DFT results

- gas-phase dissociative ionization e⁻ + CH2OMe → HCHO + CH3⁺ + 2 e⁻, parent molecule: methoxymethyl radical: CCSD(T)//ωB97X-D3(BJ) (remark: not checked against measurements) thermodynamic energy threshold E_thr at 0 K 10.10 eV
- ZrB2 in No. 191, nickel-for-zirconium substitution (NiZr): PBEsol on r2SCAN geometries (remark: not checked against measurements; may not be converged with the cell's size) defect formation energy of dissolved Ni, chemical potentials fixed by bulk Ni and bulk Zr 4.71 eV
- cubic BAs in F-43m, Zn on B's site, charge -1, no free-carrier scattering: PBEsol (partly with r2SCAN force constants) + T-matrix and Boltzmann transport (remark: the same calculation in r2SCAN missed its lab check on dopants that give free carriers) defect concentration giving Δκ_L/κ_L,0 = −10% at 300 K 6.2e+17 cm^-3, defect concentration giving Δκ_L/κ_L,0 = −50% at 300 K 6.9e+18 cm^-3
- AlN(10-10) + 13.0 H/nm² (adsorbed on the bare surface), A = 0.93 nm² per surface cell: r2SCAN+rVV10 (remark: from a provisional projection) initial mean ICOHP of intact Al–N backbonds, surface Al later bonded to 1 added H -6.41 eV, ⟨ICOHP⟩ of intact Al–N backbonds, after modification, surface Al with 1 added H -5.18 eV
- gaseous GeMeEt, name: ethyl(methyl)germanium: ωB97X-D3(BJ) Hirshfeld atomic charge of Ge 0.26 e, net Hirshfeld charge on the Me ligand -0.13 e, Hirshfeld (stockholder) charge of the coordinated ethyl group -0.13 e
- cubic diamond (C), substitutional indium (InC), most stable configuration of each charge state: HSE06 (0/1-) level relative to the valence band maximum 1.64 eV, pressure coefficient of the (0/-1) transition level relative to the valence band maximum 2 meV/GPa, pressure coefficient of the (0/-1) transition level relative to the conduction band, as depth below the CBM 3 meV/GPa
- reaction AlI2(g) + e⁻ → AlI⁺(g) + I⁻(g) + e⁻: PBE0-D3(BJ)//ωB97X-D3(BJ) (remark: not checked against measurements) thermodynamic energy threshold E_thr at 0 K 7.51 eV
- amorphous InGaZnO4 (cooled at 270 K/ps), O atom (bonded to 2 In and 1 Ga; to 3 In and 1 Ga without the defect; 3.62 Å from the defect) at an O vacancy (charge +2; the missing O was bonded to 1 In, 1 Ga and 1 Zn; nearest metals Zn at 2.1 Å, In at 2.5 Å, Ga at 3.0 Å, Ga at 3.1 Å and Ga at 3.5 Å): LAK on r2SCAN geometries (remark: such values missed their lab check; a learned potential made the glass) C_Q(¹⁷O) 3.90 MHz
- gaseous BH2(tBu), name: (tert-butyl)borane: PBE0-D3(BJ)//ωB97X-D3(BJ) (remark: not checked against measurements) ionization energy (adiabatic, cation rearranged) 8.85 eV
- the reaction Ir(CH2CHCH2)* → Ir(CH2CHCH)* + H* on Si-terminated IrSi(011) (axes b < a < c): harmonic transition-state theory on optB88-vdW//rev-vdW-DF2 (remark: the same calculation in rev-vdW-DF2 missed its lab check on barriers; the barrier may be too low, as DFT didn't follow the whole path) log10 of the rate constant of the forward reaction in s⁻¹ at 200 °C -2.8, log10 of the rate constant of the forward reaction in s⁻¹ at 300 °C -0.2, log10 of the rate constant of the forward reaction in s⁻¹ at 400 °C 1.7, log10 of the reverse rate constant in s⁻¹ at 300 °C, per site at unit coverages 5.7
- amorphous In-Ga-Zn oxide (In:Ga:Zn = 1:4:1), Ga atom (neighbours O at 1.88, 1.95, 1.96 and 2.21 Å; H at 1.53 Å; nearest metal Ga at 3.05 Å; 1.53 Å from the defect) at an O vacancy holding two H (charge 0; as two H on metals; the missing O was bonded to 1 In and 2 Ga; nearest metals Ga at 2.1 Å, Ga at 2.4 Å, In at 2.5 Å, Ga at 2.9 Å and Ga at 3.3 Å): HSE06 ΔSCF on r2SCAN geometries (remark: not checked against measurements; a learned potential made the glass) Ga 2p binding energy relative to the average for gallium in the defect-free film -0.57 eV
- clean rutile TiO2(110) surface, etch step *OH + *OH → *O + H2O(g) (H2O forming from OH and a neighbouring OH; once the site has reacted with 2 HBr), A = 1.15 nm² per surface cell: ωB97M-V//r2SCAN+rVV10 (remark: not checked against measurements; a better way to the gas may need less; sensitive to the slab's thickness) E_des of the gaseous product 1.78 eV
- the gas-phase dissociation Rh(C5Me5)(C2H4) → Rh(C5Me5) + C2H4: B2GP-PLYP-D3(BJ)//ωB97X-D3(BJ) (remark: not checked against measurements) bond cleavage energy at 0 K 2.44 eV
- thermal ALD of NiSi2 on Si-terminated NiSi2(111) from NiCp(NO), then SiH2Cl2, doses: 10 Pa for 2 s then 100 Pa for 10 s, with 5 s purges: a mean-field microkinetic model on RPBE//rev-vdW-DF2 (worse than guessing on published processes) (remark: this model missed its lab check; growth from the precursor alone may be false; the model has no sink for the precursor's carbon, so any that stays limits growth; some by-products' volatility is assumed; saturation is unsure, as dense layers rebuild the surface; no growth of NiSi2, with solid C favoured; that may be false, as this functional puts deposition too far uphill; not yet steady) net per-cycle Ni growth at 400 °C 0.0069 atoms/nm², net per-cycle Si growth at 400 °C 0.00 atoms/nm²
- rutile-phase TiO2 containing 1 In in place of Ti and 1 Cl in place of O per 8 formula units, most stable arrangement identified, unstressed, Cm (No. 8), ideal rutile frame with a ≤ b, mechanically clamped monodomain at 0 K: LDA (remark: the same calculation in r2SCAN+rVV10 missed its lab check; a very soft mode makes the permittivity uncertain along one axis; the cell is polar, so this may be a frozen ferroelectric's response; undoped rutile TiO2 comes out much too soft) avg. static dielectric constant κ 92.9, static dielectric constant ε_0 in the a direction 124, static dielectric tensor component ε_bb 103, ε_c(0) 50.9
- polar orthorhombic (Pca21) HfO2 with Ce on 6.25% of the cation sites, (111) film at -1% biaxial strain, one quasi-random Hf30Ce2O64 cell, single domain, axis 1 the long one and 3 along the polarization as counted from fluorite: r2SCAN (remark: not checked against measurements) effective d33 of a film clamped by its substrate, along the film normal -2.94 pm/V
- the reaction Ti(N(CH3)2)(NH3)(Cp)* → Ti(N(CH3)2)(NH2)(Cp)* + H* on N/Ti-terminated TiN(100): rev-vdW-DF2 (remark: this method missed its lab check) intrinsic activation energy of the surface step, from the adsorbed reactant 0.29 eV
- Ir(111) with subsurface interstitial O, 6 O* per cell, areal density 10.3 nm⁻², weakest-binding one moved to its minimum-energy site in the first 2.15 Å under the surface, other O* staying adsorbed: rev-vdW-DF2 (remark: this method missed its lab check on pure metals) energy relative to adsorbed O 2.12 eV
- Zn and Si co-doped wurtzite AlN (8.33% and 8.33% of cation sites, respectively), (0001) film, +3% epitaxial strain, one Al40Zn4Si4N48 SQS supercell, single-domain state: PBEsol (remark: not checked against measurements) piezoelectric stress coefficient e33 2.16 C m⁻², piezoelectric stress coefficient e31 -0.44 C m⁻², piezoelectric stress coefficient e15 -0.15 C m⁻², clamped-film piezoelectric coefficient e31,f -1.28 C m⁻²
- single Ti dopant replacing a host atom 4.1 Å under the Cu(111) surface: RPBE on rescaled rev-vdW-DF2 geometries (remark: the same calculation in rev-vdW-DF2 missed its lab check on pure metals) Ti_Cu defect formation energy with chemical potentials from solid Ti and solid Cu 0.17 eV
- clean (0001) facet of Co, HfCl4 adsorbed on a full inhibitor layer of aniline (bound by aniline → C6H6N* + ½ H2; 2.0 per nm²), 1.47 nm² supercell, gas pressure 10 Pa: transition-state theory on optB88-vdW//r2SCAN+rVV10 (remark: not checked against measurements; the inhibitors move aside, over an unknown barrier; with estimated vibrations) log10(equilibrium coverage) of the molecularly adsorbed species at 250 °C, as a fraction of sites and with reactions neglected 0.0
- isolated neutral Tc–Bi diatomic system, lowest electronic state found, relative to the separated-atom limit: scalar-relativistic Hartree-Fock (remark: not checked against measurements) energy relative to the separated atoms at R = 0.9 Å 487.6 eV, energy relative to the separated atoms at R = 1 Å 314.2 eV, energy relative to the separated atoms at R = 1.1 Å 208.1 eV
- PF5 on α-cristobalite SiO2(101) with 4.9 single silanols per nm², coverage 0.61 per nm², reacted: split into POHF4 (with OH from the surface, unbound) and F (on Si), 1 P-F bond opened: rev-vdW-DF2//r2SCAN+rVV10 (remark: the same calculation in r2SCAN+rVV10 missed its lab check; other products may be lower) ΔE_ads, reactive, from the gas phase (exothermic < 0) -1.03 eV
- 2-QL In2S3 film (α-In2Se3 prototype) with AbBcA–BaCcB stacking and an octahedral–octahedral interface, sites labeled bottom to top, uppercase for anions, external vertical field D/ε0, upward taken as positive, frozen geometry, potential in the vacuum above minus that below, external linear potential removed: LDA (remark: not checked against measurements) potential step ΔV under a vertical field of -2 V/nm -3137.5 mV, potential step ΔV under a vertical field of -1 V/nm -1559.6 mV, potential step ΔV under a vertical field of -0.4 V/nm -613.3 mV, potential step ΔV under a vertical field of 0 V/nm 17.5 mV, potential step ΔV under a vertical field of 0.4 V/nm 648.5 mV, potential step ΔV under a vertical field of 1 V/nm 1594.9 mV